First-principles data

Crystal	Space group	Theory	Result	lab value
Sr₆Cu₃N₅	No. 105	r2SCAN	calculated density 4.79 g cm⁻³; energy relative to the most stable decomposition products -14 meV per atom; crystal binding energy relative to isolated atoms 3.93 eV atom⁻¹	-
Nb₅C₂	No. 15	r2SCAN	calculated density 7.83 g cm⁻³; energy relative to the most stable decomposition products 89 meV per atom; crystal binding energy relative to isolated atoms 7.19 eV atom⁻¹; DOS at EF 0.55 per eV per atom	-
hexagonal LuFeO₃	No. 185	r2SCAN	calculated density 7.74 g cm⁻³; energy relative to the most stable decomposition products -9 meV per atom; crystal binding energy relative to isolated atoms 6.29 eV atom⁻¹	LuFeO3 (Pnma): density = 8.46 g/cm³ (single crystal, X-ray density, X-ray diffraction)
ScMoO2	C2/c	r2SCAN+U+rVV10	calculated density 5.18 g cm⁻³; energy relative to the most stable decomposition products 272 meV per atom	-
ErAsTe	No. 62	vdW-DF-cx	calculated density 8.55 g cm⁻³; energy relative to the most stable decomposition products -99 meV per atom	-
InGa₂AlO₆	No. 15	r2SCAN	calculated density 5.69 g cm⁻³; energy relative to the most stable decomposition products 38 meV per atom; crystal binding energy relative to isolated atoms 5.17 eV atom⁻¹	-
Ga₂MoO₆	No. 136	r2SCAN+rVV10	calculated density 5.97 g cm⁻³; energy relative to the most stable decomposition products 53 meV per atom; crystal binding energy relative to isolated atoms 5.31 eV atom⁻¹	-
Tl3TaSe4	I-43m	r2SCAN+rVV10	calculated density 7.55 g cm⁻³; energy relative to the most stable decomposition products -40 meV per atom; crystal binding energy relative to isolated atoms 3.95 eV atom⁻¹	-
Li₅Ni₅Sn₂O₁₂	No. 5	r2SCAN+U	calculated density 5.63 g cm⁻³; energy relative to the most stable decomposition products 16 meV per atom	-
α-trisilicon tetranitride	No. 159	r2SCAN	calculated density 3.19 g cm⁻³; energy relative to the most stable decomposition products -497 meV per atom; crystal binding energy relative to isolated atoms 6.02 eV atom⁻¹	density = 3.2 g/cm³ (α, ceramic, hot pressed), cohesive energy = 3993.2 kJ/mol (α)
Rb2SnCl6	Fm-3m	r2SCAN+rVV10	calculated density 3.32 g cm⁻³; energy relative to the most stable decomposition products -163 meV per atom; crystal binding energy relative to isolated atoms 3.28 eV atom⁻¹	-
strontium tellurate	No. 88	r2SCAN	calculated density 5.20 g cm⁻³; energy relative to the most stable decomposition products 48 meV per atom; crystal binding energy relative to isolated atoms 4.49 eV atom⁻¹	-
Ca₂AuSi₂	No. 71	r2SCAN	calculated density 5.18 g cm⁻³; energy relative to the most stable decomposition products 127 meV per atom; crystal binding energy relative to isolated atoms 3.96 eV atom⁻¹; DOS at EF 0.38 per eV per atom	-
Ti₃GaC	No. 221	r2SCAN	calculated density 5.25 g cm⁻³; energy relative to the most stable decomposition products 54 meV per atom; crystal binding energy relative to isolated atoms 5.61 eV atom⁻¹; DOS at EF 0.56 per eV per atom	-
CaIF	No. 129	r2SCAN	calculated density 4.13 g cm⁻³; energy relative to the most stable decomposition products -1 meV per atom; crystal binding energy relative to isolated atoms 4.46 eV atom⁻¹	-
CsCu₂P	No. 141	r2SCAN+rVV10	calculated density 4.58 g cm⁻³; energy relative to the most stable decomposition products 83 meV per atom; crystal binding energy relative to isolated atoms 3.38 eV atom⁻¹	-